Calculated properties

| formula | system | functional | zero-point correction to E<sub>a</sub> from the adsorbed state [eV] | zero-point vibrational energy (ZPVE) correction to the TS energy, relative to the separated reactants [eV] | change in the pre-reaction adsorption energy on including ZPE [eV] | ΔZPE of reaction (separated reactants → separated products) [eV] |
|---|---|---|---|---|---|---|
| α-cristobalite SiO<sub>2</sub>(101) with 4.9 single Si-OH groups per nm² | reaction O-Fe(iPr-amd)* + H2O → O-Fe(OH)* + HiPr-amd (co-reactant's ligand exchange; following O-H* + Fe(iPr-amd)2 → O-Fe(iPr-amd)* + HiPr-amd; the grafted Fe is bonded to one O and one OH of the surface; iPr-amd = N,N'-diisopropylacetamidinato), 1.63 nm² cell | r2SCAN+rVV10 | -0.07 | 0.04 | 0.12 | 0.10 |